Calculated properties

a single Ir adatom at a B step (with a triangular microfacet), with Ge in every second site of its edge, of Ir(111) was studied in transition-state theory on RPBE with r2SCAN+rVV10's prefactor (remark: the same calculation in r2SCAN+rVV10 missed its lab check on barriers; the adatom is metastable, as it's lower once it enters or rearranges the surface; the added element's arrangement is assumed), where its rate constant k(100 °C) per path for terrace hops equals 1.1e+08 s⁻¹.